Task: estimate the rev-vdW-DF2//r2SCAN+rVV10 result for the reaction TiCl3* → TiCl2* + Cl* (further dissociation; following TiCl4 → TiCl3* + Cl*; the grafted Ti is bonded to four W of the surface) on W(110) surface, no adsorbates or surface termination groups (1.13 nm² cell) (remark: not checked against measurements; no saddle was found; the starting surface has a lower form).
Answer: overall kinetic barrier (largest cumulative energy climb between any state and a later one) 0.08 eV

Q: What does RPBE on rescaled rev-vdW-DF2 geometries give for inward diffusion of Si at the Al/Ru-terminated RuAl(110) surface (1.3 Si atoms/nm², from its most stable site on the surface to that 2.15 to 4.3 Å deep) (remark: not checked against measurements; the saddle leads to a state with a displaced host atom)?
A: The effective barrier for the overall process, ZPE not included is 4.70 eV.

Task: estimate the BEEF-vdW on rescaled rev-vdW-DF2 geometries result for S migration toward the interior of rhodium at its stepped (211) surface (1.4 S atoms/nm², from its most stable site on the surface to that up to 2.15 Å deep) (remark: not checked against measurements; the saddle leads to a state with a displaced host atom).
Answer: effective barrier for the overall process, ZPE not included 2.63 eV

Q: What does r2SCAN+rVV10 give for the ligand transfer F* + SiCl2(CH3)2 → Cl* + SiFCl(CH3)2, which hands Cl to a top Sc atom (originally bonded to 5 F) on fivefold site of ScF₃(100) (1.62 nm² cell) (remark: this method missed its lab check on barriers; a more strongly bound state lies off this path)?
A: The overall activation energy with desorption included, taken as the largest climb from any state to a later one is 0.68 eV.

Task: estimate the HSE06-D3(BJ)//r2SCAN+rVV10 result for the etch step (*CH2)(*O)2SiF + HF(g) + NH3(g) → (*CH2)(*O)SiF2 + *OH + NH3(g) (HF breaking the Si-O back bond, with NH3 as the proton's relay; CH2 in place of one of the site's O neighbours) on α-cristobalite SiO2(101) with 4.9 single silanols per nm² (1.63 nm² cell) (remark: r2SCAN+rVV10 missed its lab check on barriers; a better way to the gas may need less; a higher saddle may lie on the way; a proton is already shared or passed in the adsorbed state).
Answer: effective barrier (largest energy rise from an earlier to a later state along the pathway, including desorption) 2.04 eV

Task: estimate the ωB97M-V//r2SCAN+rVV10 result for the ligand transfer F* + TiCl4 → Cl* + TiFCl3, which hands Cl to a top Ga atom (originally bonded to 3 F and 2 O; already with 2 Cl in place of as many F) on fluorinated β-Ga2O3(010), with 11.6 F per nm² (1.37 nm² cell) (remark: r2SCAN+rVV10 missed its lab check on barriers; a higher saddle may lie on the way; a more strongly bound state lies off this path; no saddle was found; the ligand ends on another atom; the surface is metastable, as it has a lower form).
Answer: overall activation energy with desorption included, taken as the largest climb from any state to a later one 0.74 eV

Q: What does HSE06-D3(BJ)//r2SCAN+rVV10 give for the etch step *TiCl2 + *O + HF(g) + H2O(g) → *TiCl2-F + *O-H + H2O(g), where F is shared with Ti (HF splitting its H-F bond over TiCl2 and O, with H2O as the proton's relay) on chlorinated rutile TiO2(110), with 2.6 terminal Cl and 2.6 bridging Cl per nm² (at a site where one Ti atom starts bonded to O at 1.83, O at 1.84, O at 1.96, O at 2.01, Cl at 2.47, Cl at 2.50 Å, 1.15 nm² cell) (remark: not checked against measurements; a barrierless path may exist; a higher saddle may lie on the way; includes the strain of a crowded layer; other bonds change too; sensitive to the slab's thickness; the barrier may be largely the molecule's release from another site; the saddle covers only a later part of the step)?
A: The overall activation energy with desorption included, taken as the largest climb from any state to a later one is 1.68 eV.

Task: estimate the r2SCAN+rVV10 result for the ligand transfer F* + SiHCl3 → Cl* + SiHFCl2, which hands Cl to a top Zn atom (originally bonded to 4 F and 1 O) on fluorinated (101̄0) facet of wurtzite-phase ZnO carrying 11.9 F per square nanometre (1.34 nm² cell) (remark: this method missed its lab check on barriers; a higher saddle may lie on the way; a more strongly bound state lies off this path; includes a rearrangement after desorption; the saddle covers only a later part of the step; the surface is metastable, as it has a lower form).
Answer: overall activation energy with desorption included, taken as the largest climb from any state to a later one 0.35 eV

Q: What does rev-vdW-DF2 give for Cl out-diffusion at the Si/Ti-terminated Ti₅Si₃(0001) surface (2.1 Cl atoms/nm², from its most stable site up to 2.15 Å deep to that on the surface) (remark: not checked against measurements; run without spin, though it may be magnetic)?
A: The effective barrier for the overall process, ZPE not included is 1.84 eV, the barrier zero-point correction ΔZPE is -0.01 eV and the pre-exponential factor k0 of the rate coefficient at 300 °C is 4.7e+12 s⁻¹.

Task: estimate the BEEF-vdW on rescaled rev-vdW-DF2 geometries result for O out-diffusion at the Si-terminated MnP-type RhSi(011) surface (axes b < a < c, the most weakly bound atom of an adsorbed layer of 5.1 O atoms/nm² (4 per cell), with the others left on the surface, from its most stable site up to 2.15 Å deep to that on the surface) (remark: not checked against measurements; the saddle leads to a state with a displaced host atom).
Answer: effective barrier for the overall process, ZPE not included 0.54 eV

Task: estimate the r2SCAN+rVV10 on rescaled rev-vdW-DF2 geometries result for S ingress at the Si-terminated (111) face of TiSi₂ (C54) (axes a < b < c, 1.5 S atoms/nm², from its most stable site on the surface to that up to 2.15 Å deep) (remark: not checked against measurements; the clean surface is partly reconstructed; the saddle leads to a state with a displaced host atom).
Answer: effective barrier for the overall process, ZPE not included 3.72 eV

Task: estimate the HSE06-D3(BJ)//r2SCAN+rVV10 result for the reaction O-H* + O-Ta(NtBu)(NEt2)2* → (O)2Ta(NtBu)(NEt2)* + HNEt2 (later ligand exchange; following O-H* + Ta(NtBu)(NEt2)3 → O-Ta(NtBu)(NEt2)2* + HNEt2; the grafted Ta is bonded to two O and one OH of the surface) on hydroxylated monoclinic HfO₂ (001) with a bridging OH density of 7.6 nm⁻² (1.06 nm² cell) (remark: r2SCAN+rVV10 missed its lab check on barriers; the path ends above the lowest product, and the step's own rise may be far lower).
Answer: effective barrier with desorption included (largest climb from any state to a later one along the reaction path) 1.70 eV